Relaxed structures from a DFT study of the reaction Si-H* + Ti(OMe)4 → Si-Ti(OMe)3* + MeOH (ligand exchange on a hydrogen-ended surface) on Si(100)-(2×1), with one H on each dimer atom

They can include metastable forms, forms that only their symmetry keeps from distorting, and reference structures, such as a clean host or a free molecule. Many lattices were held, and may come from another functional. Learned potentials proposed many of the starting structures, and made any amorphous part.

A slab (3 C, 32 H, 3 O, 56 Si and 1 Ti atoms), relaxed in r2SCAN+rVV10 with the first 32 atoms held:
95
Lattice="10.8715 0 0 0 10.8715 0 0 0 30" pbc="T T F"
H 0.806 0.806 6.006
H 6.239 0.804 6
H 1.912 1.912 6.006
H 7.35 1.914 6
H 3.524 3.524 6.006
H 8.957 3.522 6
H 4.63 4.63 6.006
H 10.068 4.632 6
H 0.804 6.239 6
H 6.242 6.242 6.006
H 7.348 7.348 6.006
H 1.914 7.35 6
H 3.522 8.957 6
H 8.959 8.959 6.006
H 4.632 10.068 6
H 10.066 10.066 6.006
Si 0 0 6.928
Si 5.436 0 6.928
Si 2.718 2.718 6.928
Si 8.154 2.718 6.928
Si 0 5.436 6.928
Si 5.436 5.436 6.928
Si 2.718 8.154 6.928
Si 8.154 8.154 6.928
Si 4.077 1.359 8.287
Si 9.513 1.359 8.287
Si 1.359 4.077 8.287
Si 6.795 4.077 8.287
Si 4.077 6.795 8.287
Si 9.513 6.795 8.287
Si 1.359 9.513 8.287
Si 6.795 9.513 8.287
Si 8.129 0.027 9.642
Si 5.46 2.694 9.642
Si 10.849 2.74 9.643
Si 8.178 5.411 9.644
Si 2.695 5.459 9.642
Si 0.02 8.134 9.642
Si 5.413 8.176 9.642
Si 2.744 10.848 9.644
Si 1.36 1.359 10.916
Si 4.078 4.075 10.915
Si 6.797 6.796 10.915
Si 9.51 9.518 10.914
Si 6.795 1.364 11.086
Si 9.511 4.071 11.085
Si 1.357 6.797 11.077
Si 4.082 9.514 11.084
Si 10.867 0.006 12.229
Si 2.718 2.718 12.231
Si 5.438 5.434 12.227
Si 8.147 8.165 12.227
Si 5.445 0 12.487
Si 8.157 2.712 12.497
Si 10.869 5.437 12.475
Si 2.715 8.156 12.475
Si 9.575 1.255 13.738
Si 4.003 1.434 13.723
Si 1.433 4.004 13.719
Si 6.722 4.16 13.73
Si 4.15 6.72 13.709
Si 9.438 6.883 13.702
Si 6.893 9.456 13.735
Si 1.276 9.587 13.711
Si 2.199 0.508 14.923
Si 0.503 2.207 14.924
Si 4.923 3.232 14.936
Si 3.221 4.937 14.934
Si 7.639 5.98 14.917
Si 5.932 7.662 14.918
Si 10.353 8.669 14.926
Si 8.649 10.374 15.03
H 8.514 3.341 16.211
H 2.54 0.14 16.332
H 0.168 2.567 16.336
H 5.287 2.854 16.336
H 2.849 5.317 16.33
H 8.016 5.674 16.328
H 5.559 7.985 16.326
H 10.766 8.241 16.297
H 4.908 10.459 16.472
C 8.325 3.159 17.274
Ti 8.148 0.029 17.526
O 8.299 1.782 17.512
H 7.364 3.609 17.54
C 5.141 10.558 17.539
O 6.496 10.258 17.766
H 4.905 0.711 17.851
H 9.123 3.632 17.856
H 4.511 9.858 18.097
H 0.494 9.406 18.409
O 9.41 10.011 18.437
H 0.254 0.263 18.757
C 10.723 10.128 18.924
H 10.74 9.911 19.997

A slab (3 C, 32 H, 3 O, 56 Si and 1 Ti atoms), relaxed in r2SCAN+rVV10 with the first 32 atoms held:
95
Lattice="10.8715 0 0 0 10.8715 0 0 0 30" pbc="T T F"
H 0.806 0.806 6.005
H 6.239 0.804 6
H 1.912 1.912 6.005
H 7.35 1.914 6
H 3.524 3.524 6.005
H 8.957 3.522 6
H 4.63 4.63 6.005
H 10.068 4.632 6
H 0.804 6.239 6
H 6.242 6.242 6.005
H 7.348 7.348 6.005
H 1.914 7.35 6
H 3.522 8.957 6
H 8.959 8.959 6.005
H 4.632 10.068 6
H 10.066 10.066 6.005
Si 0 0 6.928
Si 5.436 0 6.928
Si 2.718 2.718 6.928
Si 8.154 2.718 6.928
Si 0 5.436 6.928
Si 5.436 5.436 6.928
Si 2.718 8.154 6.928
Si 8.154 8.154 6.928
Si 4.077 1.359 8.287
Si 9.513 1.359 8.287
Si 1.359 4.077 8.287
Si 6.795 4.077 8.287
Si 4.077 6.795 8.287
Si 9.513 6.795 8.287
Si 1.359 9.513 8.287
Si 6.795 9.513 8.287
Si 8.131 0.025 9.642
Si 5.46 2.695 9.642
Si 10.847 2.741 9.641
Si 8.178 5.41 9.643
Si 2.694 5.46 9.641
Si 0.021 8.132 9.642
Si 5.413 8.175 9.641
Si 2.743 10.848 9.641
Si 1.359 1.358 10.911
Si 4.077 4.078 10.913
Si 6.796 6.793 10.914
Si 9.511 9.515 10.916
Si 6.797 1.363 11.084
Si 9.51 4.071 11.084
Si 1.356 6.795 11.08
Si 4.08 9.512 11.081
Si 0 0.004 12.228
Si 2.713 2.722 12.222
Si 5.439 5.432 12.229
Si 8.147 8.16 12.228
Si 5.442 0 12.479
Si 8.157 2.713 12.497
Si 10.866 5.434 12.479
Si 2.716 8.155 12.477
Si 9.583 1.258 13.733
Si 4.001 1.44 13.703
Si 1.429 3.999 13.718
Si 6.717 4.155 13.734
Si 4.15 6.718 13.71
Si 9.433 6.877 13.711
Si 6.885 9.451 13.726
Si 1.28 9.589 13.716
Si 2.22 0.508 14.921
Si 0.506 2.203 14.934
Si 4.914 3.225 14.934
Si 3.22 4.931 14.928
Si 7.635 5.969 14.931
Si 5.928 7.666 14.923
Si 10.347 8.674 14.922
Si 8.64 10.374 15.006
H 2.633 0.133 16.306
H 0.143 2.579 16.336
H 5.255 2.834 16.332
H 2.846 5.306 16.326
H 8.019 5.627 16.336
H 5.535 8.038 16.314
H 10.746 8.261 16.306
H 8.032 3.19 16.518
Ti 8.348 10.841 17.531
O 7.495 1.543 17.633
C 7.877 2.898 17.563
H 7.083 3.525 17.981
H 0.997 10.015 17.997
O 10.031 0.048 18.052
H 8.807 3.077 18.116
H 1.012 0.908 18.234
O 7.397 9.462 18.165
H 6.775 7.513 18.251
C 0.489 10.852 18.486
H 8.503 7.76 18.591
C 7.499 8.179 18.73
H 0.519 10.705 19.571
H 7.277 8.227 19.802
